DFT results

rSCAN run on TiPt2TeSSe4, nanosheet finished: ionization energy = 5.03 eV
GGA-PBE run on Au2SnTe3 (100) surface in Imm2, No. 44, thickness t = 4.6 Å finished: density of states within about 0.2 eV of the Fermi level = 0.301 states/eV per atom